Computed values

Crystal, Space group, Method, Remark, Formation enthalpy [eV/atom]
RbHgF, P4/nmm, HSE06 hybrid DFT, doubtful: it relaxed to a cell whose proportions differ from the given one's by over 8%, -1.76
TiMoCu, P4/nmm, AM05, -, -0.16
LaAg3Al2, P6/mmm, HSE06 hybrid DFT, -, -0.29
Hf2ZnCu, P4/mmm, PET-OMAD-S (machine-learned potential), -, -0.17
CdZrNi2, P4/mmm, DFT (PBEsol), -, -0.24
Ag2CuAsS4, I-42m, DFT (PBEsol), -, -0.12
In3Al2P3N2, R3m, PET-OMat-S+D3(BJ) (machine-learned potential), -, -0.20
TaNb2N, Cmmm, MS1, -, -0.53
Li2ClBr, I-42d, r²SCAN+D3(BJ)-ATM, -, -1.99
Cs3Ag3Sb2, R-3m, r²SCAN+D3(BJ)-ATM+SOC, -, -0.42
Au2HgSiS3Te, Cm, MACE-MPA-0 (machine-learned potential), -, -0.19
ZrSn2S4Se2, Cm, r²SCAN+D3(BJ), -, -0.92
BaCaAg2As2, P-3m1, LDA+SOC, -, -0.82
Sc2WB6, P6/mmm, DFT (PBEsol), -, -0.84
Ag2MnPbS4, I-42m, r2SCAN meta-GGA, -, -0.43
LaAuGa2, R-3m, RPA@r²SCAN, -, -0.64
Pb2Cd2S3Se, R-3m, DFT (PBEsol), -, -0.53
CdHg2Zn2Se5, R3m, vdW-DF3-opt2, -, -0.40
Hg2SSe, I-42d, N12, -, -0.13
Sc4As3Te, Cmmm, optB86b-vdW, doubtful: it includes the strain energy of another functional's geometry, -1.39
RbTlIn2Se2, P-1, DFT (PBEsol), -, -0.55
Sc2NO, R-3m, MS2, -, -2.66
Ru2CoCu, R-3m, DFT (PBEsol), -, 0.22
SrPtAgGe2, I-4m2, HSE06 hybrid DFT, -, -0.54